According to HSE06 + SOC, mobile electrons in ZnGa$_{2}$Se$_{4}$ (zinc gallium selenide) (P$\bar{4}$2m) has a Seebeck coefficient at 300 K and a carrier concentration of 1e+18 cm⁻³ of -265 uV/K, a Seebeck coefficient at 300 K and a carrier concentration of 1e+19 cm⁻³ of -102 uV/K and a Seebeck coefficient at 300 K and a carrier concentration of 1e+20 cm⁻³ of -50 uV/K. At the r2SCAN + SOC level, mobile electrons in CdBeS$_{2}$ (P$\bar{4}$m2) shows a maximum S²σ/τ at 300 K of 2.0 ×10¹⁰ W/(m K² s), a maximum S²σ/τ at 600 K of 5.6 ×10¹⁰ W/(m K² s) and a maximum S²σ/τ at 900 K of 10 ×10¹⁰ W/(m K² s). According to r2SCAN+U+rVV10, NiO$_{2}$ (nickel dioxide) (P6$_{3}$mc) (at 300 K) has a frequency ω at which the normalized cumulative κ$_{L}$ of 100 nm grains reaches 50% of 209 cm-1 and a frequency ω at which the normalized cumulative κ$_{L}$ of 100 nm grains reaches 90% of 394 cm-1. At the r2SCAN level, BaSr$_{2}$AlO$_{4}$F (I4/mcm) shows a maximum phonon frequency of 797 cm-1, a highest LO phonon frequency at Γ of 796 cm-1, a mean phonon frequency of 294 cm-1, a θ$_{D}$ (from mean phonon frequency) of 565 K, a width of the largest phonon bandgap of 170 cm-1 and a zero-point vibrational energy (ZPVE) of 54.7 meV per atom. According to r2SCAN + SOC, electrons in KCa(CO3)F (P-6m2) has a Seebeck coefficient at 600 K and a carrier concentration of 1e+18 cm⁻³ of -521 uV/K, a Seebeck coefficient at 600 K and a carrier concentration of 1e+19 cm⁻³ of -325 uV/K and a Seebeck coefficient at 600 K and a carrier concentration of 1e+20 cm⁻³ of -144 uV/K. According to r2SCAN, SrCu3Ru4O12 (Im-3) (remark: without LO-TO splitting) has a highest-frequency Γ mode without LO–TO splitting of 590 cm-1. At the HSE06 + SOC level, electrons in 2H-MoTe2 (P63/mmc) shows a Seebeck coefficient at 600 K and a carrier concentration of 1e+18 cm⁻³ of -677 uV/K, a Seebeck coefficient at 600 K and a carrier concentration of 1e+19 cm⁻³ of -479 uV/K, a Seebeck coefficient at 600 K and a carrier concentration of 1e+20 cm⁻³ of -286 uV/K and a Seebeck coefficient at 600 K and a carrier concentration of 1e+21 cm⁻³ of -120 uV/K. According to r2SCAN+U, MgNiSiO4 (Pnma) (at 300 K) has a lattice thermal conductivity κ$_{L}$ in the a direction of 6.7 W/(m·K), a κ$_{ph}$ ∥ b of 13 W/(m·K) and a κ$_{lat}$ (c axis) of 14 W/(m·K). At the r2SCAN+U and HSE06 level, Sr3Co2O5Cl2 (Imm2) (remark: signs depend on the cell's orientation) shows an e15 coefficient of 0.29 C/m², an e24 coefficient of -0.28 C/m², an e31 coefficient of 0.64 C/m², an e32 coefficient of -0.09 C/m² and an e33 coefficient of 1.06 C/m². At the r2SCAN + SOC level, mobile electrons in AlPS$_{4}$ (aluminum thiophosphate) (P222) shows a Seebeck coefficient at 600 K and a carrier concentration of 1e+18 cm⁻³ of -736 uV/K, a Seebeck coefficient at 600 K and a carrier concentration of 1e+19 cm⁻³ of -538 uV/K, a Seebeck coefficient at 600 K and a carrier concentration of 1e+20 cm⁻³ of -340 uV/K and a Seebeck coefficient at 600 K and a carrier concentration of 1e+21 cm⁻³ of -146 uV/K. According to HSE06 + SOC, InSiSe3 (P-31m) has a Seebeck coefficient α at 900 K without doping of -611 uV/K. According to r2SCAN, Li$_{16}$Ta$_{2}$ON$_{8}$ (R$\bar{3}$) (at 600 K) has a 50% thermal conductivity accumulation frequency of 65 cm-1 and a 90% thermal conductivity accumulation frequency of 218 cm-1.